crystal & space group & functional & remark & enthalpy of mixing ΔH$_{mix}$ with respect to pure Cmce phosphorus and Cmce arsenic [meV per atom] \\
\hline
As3P & P-1 & HSE06+D3(BJ) & doubtful: it includes the strain energy of another functional's geometry & 26.60 \\
AsP$_7$ & P1, #1 & RPA@r2SCAN & - & 15.01 \\